wurtzite-type GaN with boron substituted on 4.17% of the cation sites, (0001) layer biaxially strained by -3%, one quasi-random Ga₄₆B₂N₄₈ structure, one polar domain by r2SCAN+rVV10 (remark: this method missed its lab check) => d33,f (clamped film, out-of-plane) 0.82 pm/V
wurtzite-type GaN with scandium substituted on 50% of the cation sites, (0001) layer biaxially strained by -1%, one quasi-random Ga₂₄Sc₂₄N₄₈ structure, one polar domain by r2SCAN+rVV10 (remark: this method missed its lab check) => d33,f (clamped film, out-of-plane) 12.91 pm/V
polar orthorhombic (Pca21) ZrO2, (001) film at +2% biaxial strain, single domain, axis 1 the long one and 3 along the polarization as counted from fluorite by r2SCAN (remark: not checked against measurements) => d33,f (clamped film, out-of-plane) -6.19 pm/V
wurtzite AlN co-doped with Mg (8.33% of cation sites) and Zr (8.33% of cation sites), (0001) layer biaxially strained by 0%, one quasi-random Al₄₀Mg₄Zr₄N₄₈ structure, one polar domain by LDA (remark: the same calculation in r2SCAN+rVV10 missed its lab check) => d33,f (clamped film, out-of-plane) 7.28 pm/V